First-principles data

We ran WC on ilmenite-type MgGeO3 (R-3) (-2% uniaxial strain along [0001]) and found that its energy relative to the unstrained cell is 3.096 meV/atom and its uniaxial stress, positive in tension is -4.928 GPa.

We ran DFT (LDA) on SnCuAg₂ (P4/mmm) and found that its formation energy is 0.1 eV per atom.

When Bi2O2Se (I4/mmm) (+3% biaxial strain in the (110) plane, other dimensions held) is calculated with hybrid DFT (HSE06), the theoretical band gap is 0.9 eV.

We ran DFT (PBEsol) on In₅Hf (Cmmm) and found that its lowest optical phonon at the zone centre (negative if imaginary) is 38.06 cm⁻¹.

We ran DFT (PBEsol) on LaCuSnS3 (P21/m) (+1% biaxial strain in the (001) plane) and found that its strain normal to the (001) plane is -1.113 %.

When HfSn2PtS8 (C2/m) (-1.5% biaxial strain in the (100) plane) is calculated with DFT (r2SCAN), the lowest optical phonon at the zone centre (negative if imaginary) is -42.32 cm⁻¹.

When Mg4NiTl (I422) is calculated with hybrid DFT (HSE06) (remark: without LO-TO splitting), the highest zone-center phonon frequency is 269 cm⁻¹.

When Ti2Hg (I4/mmm) is calculated with rVV10, the density of states within about 0.2 eV of the Fermi level is 0.923 states/eV per atom and the mean Fermi velocity is 2.436 10⁵ m/s.